Calculated properties

Crystal  Space group  Functional  Result
PtPd5  Cmmm, orthorhombic  DFT-r2SCAN  d ln M/d ln V 2.22; K 195 GPa
IrCo4  I4/m, tetragonal  DFT-r2SCAN  J_s 1.71 T; spin polarization ratio at the Fermi level -60 %
BaIrIn4  Pmma  DFT-r2SCAN  electric field gradient (EFG) V_zz at barium nuclei -7.33 ×10²¹ V/m²; quadrupole asymmetry parameter for barium 0.64; Ba quadrupolar coupling constant C_Q (absolute value) 41.8 MHz; maximum barium nuclear quadrupole resonance (NQR) frequency 22.3 MHz
AgAuIn  I4mm  DFT-r2SCAN  formation enthalpy -0.13 eV/atom